Computed values

With PET-OMat-S (machine-learned potential), we obtain for CaYSbS (#160) a heat of formation of -1.5 eV/atom.
With DSH, we obtain for K2TlAsF6 (R3) a theoretical energy band gap of 7.5 eV.
Calculations on RuRh2In (#225) with PBEsol+DMFT yield a max. long-lived d moment (PM state) of 1.635 μB and a largest instantaneous d-electron local moment of 2.132 μB.
Calculations on Ir8CoRu (#83) with AM05 yield an average volume per atom of 14 Å³/atom.
With revPBE0, we obtain for CsScMnCl6 (P312) a magnetic moment of 0.6 Bohr magnetons per atom.
With hybrid DFT (HSE06), we obtain for TiPtNiZn (I-4m2) a heat of formation of -0.7 eV/atom.
With DFT (LDA), we obtain for CaMgRh2C2 (#69) a theoretical energy band gap of 0.0 eV.
With DFT (r2SCAN), we obtain for BaCrF6 (#166) ((0001) plane strained biaxially by -0.5%) (remark: doubtful: the run may have ended in a false, metastable or unconverged electronic or spin state) a DOS within ~0.2 eV of EF of 0.631 states/eV per atom and a spin polarisation near the Fermi level of 100 %.
Calculations on Zr2TiHfN4 (P3m1) with DFT-PBEsol yield a ρ(300 K) of 18 μΩ-cm.
Calculations on BeOsPb (#107) with PET-OMat-S (machine-learned potential) yield a heat of formation of 0.4 eV/atom.
With DFT (r2SCAN), we obtain for SrMg2ZnGa (#107) an average volume per atom of 24 Å³/atom.
With DFT (r2SCAN), we obtain for V2Fe (#70) a bulk modulus of 226 GPa.
With DFT-PBEsol, we obtain for Cd3MoN4 (Pmn21) a lowest Γ-point phonon frequency excluding acoustic modes (imaginary reported as negative) of 60.96 cm-1.
With DFT-PBEsol, we obtain for ScAsO4 (#13) (remark: doubtful) a direction-averaged hole mass mh (harmonic mean) of 2.694 m_e.
Calculations on Zn3Cd2In2S8 (#22) ((001) plane strained biaxially by -2.4%) with PET-OMat-S+D3(BJ) (machine-learned potential) yield a ΔE vs. the undeformed cell of 5.727 meV per atom and an average of the two in-plane principal stresses (tension taken as positive) of -1.723 GPa.
Calculations on Ga4N2PAs (#160) with hybrid DFT (HSE06) yield a theoretical energy band gap of 0.0 eV.
With DFT (LDA), we obtain for Cu2SiTe3 (#44) a DOS within ~0.2 eV of EF of 0.140 states/eV per atom.
Calculations on Ra2SO (#44) with r²SCAN+D4 yield an average volume per atom of 30 Å³/atom.
With DFT-PBEsol, we obtain for LaLu2In (#123) an average volume per atom of 28 Å³/atom.
With DFT-PBEsol, we obtain for KTiF2Cl2 (P4/mmm) a DOS within ~0.4 eV of EF of 0.392 states/eV per atom, a spin polarisation near the Fermi level of 95.81 % and a maximum local spin moment of 0.745 μB.
Calculations on Hg2MgZn3S6 (#8) with MACE-MPA-0 (machine-learned potential) yield a bulk modulus of 59 GPa.
Calculations on NbRu3 (Pmm2) with DFT-PBEsol yield a DOS within ~0.2 eV of EF of 1.066 states/eV per atom, an average Fermi velocity of 3.636 10⁵ m/s, an orientationally averaged unscreened plasma frequency of 6.053 eV and a ⟨ρλ⟩ (orientational average) of 6.345 10⁻¹⁶ Ω m².
Calculations on LuF3 (P-3m1) with DFT (r2SCAN) (remark: doubtful: two programs disagree under PBEsol) yield a highest Γ-point phonon frequency of the simulation cell of 452.0 cm-1.
With DFT-PBEsol, we obtain for InAl3PAs3 (#25) ([010] axis strained uniaxially by -3%) (remark: doubtful) an average high-frequency dielectric constant of 10.10 and a mean long-wavelength refractive index of 3.178.
Calculations on Sc2PSe (C2/m) with hybrid DFT (HSE06) yield a theoretical energy band gap of 0.0 eV.
With MACE-MPA-0 (machine-learned potential), we obtain for IrSb (P63/mmc) (+2.4% uniaxial strain along [1-100]) (remark: without LO-TO splitting) a highest Γ-point phonon frequency of 168 cm-1.
With DFT-PBEsol, we obtain for NbPdZn2 (#123) (remark: doubtful: it relaxed to a cell whose proportions differ from the given one's by over 8%) a bulk modulus of 162 GPa.
Calculations on HgPbF6 (R-3) with AM05 yield a theoretical energy band gap of 1.4 eV.
Calculations on InAl3P4 (#156) (under +4.5% shear between [0001] and [1-100]) with DFT-PBEsol yield a lowest Γ-point phonon frequency excluding acoustic modes (imaginary reported as negative) of 55.33 cm-1, an average high-frequency dielectric constant of 8.912 and a mean long-wavelength refractive index of 2.985.
Calculations on SrAg2PbCl6 (#148) with DFT-PBEsol yield a Voigt–Reuss–Hill shear modulus of 7.17 GPa, a Hill-averaged Young's modulus of 19.62 GPa, an elastic constant C11 of 33.05 GPa, an elastic constant C12 of 19.34 GPa and an elastic constant C13 of 20.90 GPa.
With HISS, we obtain for Mn2Ge (#194) (under +3% shear between [0001] and [11-20]) a magnetic moment of 3.0 Bohr magnetons per atom.
Calculations on Ta3MoW2B6 (#5) with PET-OMat-S (machine-learned potential) yield an average volume per atom of 11 Å³/atom.